DFT results

At the r²SCAN+rVV10 level, the reaction O-H* + InCl3 → O-InCl2* + HCl (first ligand exchange) on α-cristobalite SiO2(101) with 4.9 single silanols per nm² (1.63 nm² cell) (remark: this method missed its lab check on barriers) shows a ΔE‡ relative to the adsorbed reactants of 0.66 eV, a relative energy of the TS (separated reactants = 0) of -0.66 eV, a reverse energy barrier from the product state before desorption of 0.06 eV and an overall ΔE‡ including the desorption step (greatest rise from any state to any that follows it) of 1.07 eV.

According to RPBE//rev-vdW-DF2, CHCO* → CHC* + O* on Ru(0001) has an activation barrier relative to the adsorbed reactant of 1.41 eV.

At the harmonic transition-state theory on rev-vdW-DF2 level, the reaction CH2CHCH2* + O* → CH2CHCH* + OH* on Co(0001) (remark: this method missed its lab check on barriers) shows a log10 of the forward rate constant in s⁻¹ at 200 °C, per site at unit coverages of 2.2, a log10 of the forward rate constant in s⁻¹ at 300 °C, per site at unit coverages of 4.1, a log10 of the forward rate constant in s⁻¹ at 400 °C, per site at unit coverages of 5.4 and a common logarithm of the rate constant of the back reaction in s⁻¹ per site, at 300 °C and unit coverages of 6.5.

At the LAK on r²SCAN geometries level, an O atom (bonded to 3 In and 1 Zn at 2.01 to 2.21 Å) in a-In–Ga–Zn–O with cation ratio In:Ga:Zn = 2:1:1 (pristine, quenched model 3) (remark: such values missed their lab check; a learned potential made the glass) shows a nuclear quadrupole coupling constant C_Q of ¹⁷O of 3.98 MHz.

At the r²SCAN+rVV10 level, the reaction HfCl4 → HfCl3* + Cl* (dissociative adsorption) on unpassivated InP(110) surface (1.47 nm² supercell) shows a Bader charge of the reacting In atom at the transition state of 1.11 e, a Bader charge of the reacting P atom at the transition state of -1.16 e, a Bader charge of the reacting Hf atom at the transition state of 2.28 e and a Bader charge of the reacting Cl atom at the transition state of -0.65 e.

According to rev-vdW-DF2, *TaBr5 + *AlCl2 → *TaBr4 + *AlBrCl2 on Al-terminated Al3Ta(110) (remark: this method missed its lab check; further bonds break past the saddle; the top lies below the separated reactants or products) has a reaction barrier referenced to the separately adsorbed reactants of -0.02 eV.

According to HSE06 on r²SCAN geometries, an In atom (bonded to 6 O; 3.98 Å from the defect) at interstitial H (charge -1; as a hydroxyl; nearest metals In at 2.5 Å, In at 2.5 Å, In at 2.6 Å, In at 2.8 Å and In at 2.8 Å) in amorphous In2O3 (remark: such values missed their lab check, which had only other elements; a learned potential made the glass; it may ionize in a larger cell; metals trap two of the electrons, and in HSE06 such forms are almost never as stable as charge +1; includes a lasting rearrangement of the glass) has a ¹¹⁵In quadrupole coupling C_Q (eQV_zz/h) of -230 MHz.

According to transition-state theory on HSE06-D3(BJ)//r²SCAN+rVV10, MoCl5 adsorbed on a full inhibitor layer of iodoethane (bound by EtI + H* → C2H5* + HI; 4.5 per nm²) on a-Al$_{2}$O$_{3}$ with a surface OH coverage of 7.2 per nm² (supercell area 1.11 nm², p$_{gas}$ = 10 Pa) (remark: not checked against measurements; one patch of a glass that a learned potential made; the slab has a lower form; with estimated vibrations) has a log10 of the equilibrium fractional coverage by the intact molecule at 400 °C, ignoring reactions of -6.4.

At the CCSD(T)//ωB97X-D3(BJ) level, gaseous MoO(OH)2 (name: dihydroxooxomolybdenum) (remark: not checked against measurements) shows an anion vertical electron detachment energy (VEDE) of 1.52 eV.

According to r²SCAN+rVV10//PBE0-D3(BJ), the gas-phase reaction Al(CH3CH(CH2)CH3)2(MeCp) → Al(CH3CH(CH2)CH3)(CH3CHCH2)(MeCp) + CH3 (remark: not checked against measurements) has a heat of reaction, ΔH, at 298 K of 295.1 kJ mol⁻¹.

At the HSE06 + Boltzmann transport with a constant mean free path level, MgIr3Si7 (R-3c) (r2SCAN structure) (remark: not checked against measurements) shows a three-axis-averaged transverse orbital Δρ/ρ(0) at Bℓ = 100 T nm (ℓ the mean free path) of 1.7 %, a three-axis-averaged transverse orbital Δρ/ρ(0) at Bℓ = 1000 T nm (ℓ the mean free path) of 29 %, a relative resistivity change from orbital motion in a longitudinal magnetic field, averaged over three axes at Bℓ = 100 T nm of 0.85 % and a relative resistivity change from orbital motion in a longitudinal magnetic field, averaged over three axes at Bℓ = 1000 T nm of 13 %.

At the r2SCAN level, B diffusing interstitially in TiSi (Pnma, orthorhombic) (at the highest-energy saddle point for 3D diffusion, B coordinated by 3 Si and 2 Ti) (remark: rough, from a coarse k-mesh) shows a trace of the relaxation volume tensor of 11.5 Å^3.

According to r²SCAN+rVV10//rev-vdW-DF2, *Co(CH$_{3}$)Cl + *H → *CoCl + *CH$_{4}$ on the mixed Al/Co-terminated CoAl(110) surface (remark: the same calculation in rev-vdW-DF2 missed its lab check; the energy of spin polarization is rev-vdW-DF2's; the saddle is only one stage's, and another may be higher; DFT didn't follow the whole path; the slab's lower magnetic state isn't used) has a reaction barrier referenced to the separately adsorbed reactants of 0.75 eV.

At the r²SCAN+rVV10 level, Pca2₁ HfO$_{2}$ with 6.25% Mg on cation sites, compensated by vacancies on 3.12% of O sites ((001) film, 0% biaxial strain, Hf$_{30}$Mg$_{2}$O$_{62}$ SQS cell, single domain, axis 1 = long axis, axis 3 ∥ P (fluorite reference)) shows a clamped-ion e33 of 0.53 C/m², a relaxed-ion minus clamped-ion piezoelectric constant e33 of -1.35 C/m² and a clamped-ion elastic stiffness C33 of 451 GPa.

At the transition-state theory on optB88-vdW//r²SCAN+rVV10 level, the reaction RuO4 → RuO3* + O* at a full inhibitor layer of 1,3-dimethylimidazol-2-ylidene (bound by IMe → C5H7N2* + ½ H2; 3.4 per nm²), less one molecule per cell, on TiN(100) (clean surface) (supercell area 1.78 nm², p$_{gas}$ = 10 Pa) (remark: not checked against measurements; from a constrained structure, not a true saddle; its electronic state is in doubt; other bonds change too; with estimated vibrations) shows a log10(net TOF / s⁻¹) at 150 °C, without competing reactions of 4.3, a log10(net TOF / s⁻¹) at 250 °C, without competing reactions of 4.3 and a log10(net TOF / s⁻¹) at 350 °C, without competing reactions of 4.2.

At the ωB97M-V//ωB97X-D3(BJ) level, gaseous GeH2(CO) (name: carbonyldihydridogermanium) shows an energy of the optimised cation relative to the vertically ionised molecule of -0.57 eV.

At the CCSD(T)//ωB97X-D3(BJ) level, gaseous MoBr2 (name: molybdenum dibromide) (remark: not checked against measurements) shows an ionisation energy (vertical) of 8.53 eV, an adiabatic ionization potential of 8.42 eV, an electron affinity at the fixed neutral geometry of 1.98 eV, an EA (adiabatic) of 2.68 eV and an anion vertical electron detachment energy (VEDE) of 2.87 eV.

According to HSE06 on r²SCAN geometries, a Zn atom (bonded to 4 O; 2.84 Å from the defect) at interstitial H (charge +1; as a hydroxyl; nearest metals Zn at 2.4 Å, Ga at 2.6 Å, Ga at 2.6 Å, Zn at 2.8 Å and Zn at 2.8 Å) in amorphous Ga-Zn oxide (Ga:Zn = 5:1) (remark: such values missed their lab check; a learned potential made the glass) has a ⁶⁷Zn quadrupolar coupling constant C_Q of 18.1 MHz.

According to ωB97M-V//ωB97X-D3(BJ), gaseous SiCl2Br (name: bromodichlorosilyl radical) has an adiabatic ionization potential of 7.67 eV.

At the TASK on r²SCAN geometries level, Si$_{3}$Ge (P-4m2) doped with carbon to 7.5×10²⁰ cm⁻³ (6.25% of the germanium sites) (chemically ordered alloy, periodic neutral impurities, r2SCAN lattice of the undoped host, spin-orbit coupling neglected) (remark: the same calculation in HSE06 missed its lab check) shows a calculated ΔE$_{g}$ on doping (host-like band edges) of 0.035 eV.

At the TASK level, an O vacancy near the interface of orthorhombic Hf0.5Zr0.5O2(100) on amorphous Al2O3 (0.0 Å into the amorphous Al2O3 from interface 1, at a site bonded to 2 Al + 1 Hf + 1 Zr) (remark: one site in one model; a lower structure may be missing; the same calculation in HSE06 missed its lab check) shows a trap level E$_{t}$(+2/+1) referenced to E$_{V}$ of orthorhombic Hf$_{0.5}$Zr$_{0.5}$O$_{2}$ of 3.91 eV.

At the transition-state theory on ωB97M(2)//PBE0-D3(BJ) level, the gas-phase reaction BMe3 + HF → BMe2F + CH4 (remark: not checked against measurements; the barrier from the reactants' complex may be much higher) shows a lg(k′/s⁻¹) at 200 °C and 100 Pa coreactant partial pressure, pseudo-first-order of -6.3, a lg(k′/s⁻¹) at 300 °C and 100 Pa coreactant partial pressure, pseudo-first-order of -4.7 and a lg(k′/s⁻¹) at 400 °C and 100 Pa coreactant partial pressure, pseudo-first-order of -3.6.

According to r²SCAN+rVV10, a surface Zn atom (bonded to 3 O, and to O of the adsorbate; 2.7 Å below the adsorbate-free surface's top heavy atom) beside intact adsorbed H2O2 on InGaZnO$_{4}$ (amorphous, bare surface) (coverage = 0.86/nm2) (remark: one small patch, and a learned potential made the glass; at best metastable, as a reacted form is lower) has a smallest bond length d(Zn–O) of 1.93 Å, a Zn-O bond length (max) of 1.96 Å and a bond length between surface Zn and adsorbate O of 2.10 Å.

At the r²SCAN ΔSCF on r²SCAN+rVV10 geometries level, an O atom (bonded to C and Si, and to Rh of the surface; one of 3 alike) of intact adsorbed Si(OEt)4 on bare (111)-oriented rhodium surface (coverage = 1.01/nm2) (remark: not checked against measurements; the hole is probably overscreened in this small cell) shows a core-level O 1s binding-energy shift (relative to O bonded to C and Si in gaseous Si(OEt)4, after adding the adsorbate-free surface's work function) of 0.43 eV and a final-state (screening) part of the O 1s shift (relative to O bonded to C and Si in gaseous Si(OEt)4, after adding the adsorbate-free surface's work function) of -2.33 eV.